Simulation summary

Within SevenNet-0 (machine-learned potential), a (001)-oriented surface of CuHf₆Zn₅ (Immm) (film thickness 13.8 Å) is found to have a specific surface energy of 1.58 J m⁻².
Within vdW-DF-cx, a (101)-oriented surface of GeTiV (P4/nmm) (film thickness 9.5 Å) (remark: doubtful: it includes the strain energy of another functional's geometry) is found to have a specific surface energy of 2.95 J m⁻².
Within GGA-PBEsol, a (112̄0)-oriented surface of Co₃FePd₂ (P3m1) (film thickness 5.2 Å) is found to have a specific surface energy of 2.20 J m⁻².
The (110) surface of Mn2FeGa (F-43m) (4.0 Å film) was studied in GGA-PBEsol, where its specific surface energy equals 2.58 J m⁻².
A (110)-oriented surface of FeGaMnNi (F4̄3m) (film thickness 6.0 Å) was studied in HISS (remark: doubtful: it includes the strain energy of another functional's geometry), where its specific surface energy equals 0.72 J m⁻².
Within optB86b-vdW, a (100)-oriented surface of AlPdRhZr (I4̄m2) (film thickness 8.3 Å) (remark: doubtful: it includes the strain energy of another functional's geometry) is found to have a specific surface energy of 1.95 J m⁻².
Within SevenNet-0 (machine-learned potential), a (100)-oriented surface of CuIn (I4/m) (film thickness 9.4 Å) is found to have a specific surface energy of 0.70 J m⁻².
A (0001)-oriented surface of Fe₆Ga (R3̄m) (film thickness 17.1 Å) was studied in PET-OMat-S (machine-learned potential), where its specific surface energy equals 2.86 J m⁻².
Within r²SCAN, a (110)-oriented surface of CrMnTiV (F4̄3m) (film thickness 6.2 Å) (remark: doubtful) is found to have a specific surface energy of 1.97 J m⁻².
A (112̄0)-oriented surface of BeSe₂TeZn₂ (P3m1) (film thickness 6.0 Å) was studied in HSE, where its specific surface energy equals 0.40 J m⁻².
A (010)-oriented surface of Li₂NbO₃ (C2/m) (film thickness 13.2 Å) was studied in BEEF-vdW (remark: doubtful: it includes the strain energy of another functional's geometry), where its specific surface energy equals 1.53 J m⁻².
A (100)-oriented surface of AlPt₅Zn₂ (Pbam) (film thickness 8.1 Å) was studied in GGA-PBEsol, where its specific surface energy equals 2.09 J m⁻².
The (001) surface of WTiO4 (P21) (5.1 Å film) was studied in WC (remark: doubtful: it includes the strain energy of another functional's geometry), where its specific surface energy equals 1.69 J m⁻².
Within SOGGA, a (010)-oriented surface of CsFS₂Th (P2₁/m) (film thickness 10.4 Å) is found to have a specific surface energy of 0.69 J m⁻².
Within AM05, the (010) surface of Ba3Ag2Sn2 (C2/m) (4.9 Å film) (remark: doubtful: it includes the strain energy of another functional's geometry) is found to have a specific surface energy of 0.71 J m⁻².
Within GGA-PBEsol, a (100)-oriented surface of Ga₂Hf₂W (P4/mbm) (film thickness 13.8 Å) is found to have a specific surface energy of 2.57 J m⁻².
Within PET-OMat-S+D3(BJ) (machine-learned potential), the (11-20) surface of LiMgH3 (R-3) (9.9 Å film) is found to have a specific surface energy of 0.82 J m⁻².
Within HISS, the (110) surface of YGe3 (Cmcm) (11.8 Å film) (remark: doubtful: it includes the strain energy of another functional's geometry) is found to have a specific surface energy of 1.15 J m⁻².
Within r2SCAN+D3(BJ)-ATM, the (100) surface of Ag2CuInS4 (I-4) (11.2 Å film) (remark: doubtful: it includes the strain energy of another functional's geometry) is found to have a specific surface energy of 0.52 J m⁻².
Within PBEsol+D3(BJ), the (110) surface of KO (Cmce) (7.2 Å film) (remark: doubtful: it includes the strain energy of another functional's geometry) is found to have a specific surface energy of 0.58 J m⁻².
A (110)-oriented surface of MoSi₆TaW (I4mm) (film thickness 9.1 Å) was studied in PET-MAD-S 1.6 (machine-learned potential), where its specific surface energy equals 2.25 J m⁻².
Within r2SCAN+D3(BJ)-ATM, the (100) surface of KAg2VO4 (I-42m) (11.6 Å film) is found to have a specific surface energy of 0.54 J m⁻².
Within r2SCAN+rVV10, a (001)-oriented surface of BiNiSe (P2₁3) (film thickness 6.1 Å) is found to have a specific surface energy of 0.69 J m⁻².
A (110)-oriented surface of GeSi₅VW₂ (I4mm) (film thickness 9.0 Å) was studied in PET-OMat-S (machine-learned potential), where its specific surface energy equals 1.92 J m⁻².
The (010) surface of Mg8Ag2In (Imm2) (14.2 Å film) was studied in MACE-MPA-0 (machine-learned potential), where its specific surface energy equals 0.67 J m⁻².
Within r2SCAN+SOC, a (100)-oriented surface of Mo₃Nb₂Ti (Cmm2) (film thickness 9.5 Å) (remark: doubtful: it includes the strain energy of another functional's geometry) is found to have a specific surface energy of 2.88 J m⁻².
Within r2SCAN+D3(BJ)-ATM, a (112̄0)-oriented surface of ordered BaAgAs₀.₅Sb₀.₅ (P6̄m2) (film thickness 4.7 Å) is found to have a specific surface energy of 0.79 J m⁻².
A (100)-oriented surface of IrSi₂Ti₂ (P4/mbm) (film thickness 9.1 Å) was studied in SevenNet-0 (machine-learned potential), where its specific surface energy equals 1.82 J m⁻².
The (110) surface of Sc6N5 (C2/m) (9.1 Å film) was studied in MACE-MPA-0 (machine-learned potential), where its specific surface energy equals 1.65 J m⁻².
Within vdW-DF-cx, a (112̄0)-oriented surface of MoO₂Sc (R3̄m) (film thickness 9.1 Å) (remark: doubtful: it includes the strain energy of another functional's geometry) is found to have a specific surface energy of 0.89 J m⁻².
Within PET-MAD-S 1.6 (machine-learned potential), the (110) surface of MgZrPd2 (Fm-3m) (4.6 Å film) is found to have a specific surface energy of 1.33 J m⁻².
Within WC, a (112̄0)-oriented surface of Cl₆CsLiTe (P312) (film thickness 6.6 Å) (remark: doubtful: it includes the strain energy of another functional's geometry) is found to have a specific surface energy of 0.20 J m⁻².